cubic cesium rubidium tin iodide CsRbSnI<sub>6</sub> [F-43m, no. 216], Te<sub>I</sub> center, 4.17% Te
functional: PBEsol
average distance from the impurity site to its closest neighbour: 2.846 Å
relative variation of the volume per atom: -1.038 %

monoclinic BaSeS [Cc, no. 9], As<sub>S</sub> center, 1 in 8
functional: PBE
average distance from the impurity site to its closest neighbour: 2.385 Å
relative variation of the volume per atom: 1.854 %

triclinic Si<sub>3</sub>C [P-1, no. 2], O<sub>C</sub> center, 1 in 8
functional: r2SCAN
average distance from the impurity site to its closest neighbour: 1.443 Å
relative variation of the volume per atom: -0.930 %

cubic PtCs2Cl6 [Fm-3m], Te_Cl, 1 in 24
functional: PBE
average distance from the impurity site to its closest neighbour: 2.635 Å
relative variation of the volume per atom: 0.847 %

CsTlClI [P4mm], Se substituting for Cl, 25% Se
functional: PBE
remark: doubtful
average distance from the impurity site to its closest neighbour: 2.684 Å

orthorhombic lithium carbide LiC [Immm, no. 71], Ga<sub>C</sub> center, 1 in 16
functional: PBEsol
remark: doubtful
average distance from the impurity site to its closest neighbour: 1.785 Å

ScTlMo2O8 [P-3m1], P substituting for O (1-fold site), 12.5% P
functional: PBEsol
average distance from the impurity site to its closest neighbour: 2.312 Å
relative variation of the volume per atom: 4.771 %